{"formula": "3C-gallium phosphide", "case": "silicon on the gallium site next to a vacant gallium site (SiGa–VGa), charge -1, spin 1/2, about C1 symmetry, nucleus: P with 4 Ga at 2.36 to 2.40 Å, 3.84 Å from the atom with the most spin", "xc": "DD-PBE0 on HSE06 geometries", "remark": "the isotropic part lacks core polarization", "isotropic ³¹P hyperfine coupling a [MHz]": 37.5, "axial ³¹P hyperfine coupling b (A∥ = a + 2b) [MHz]": 17.8}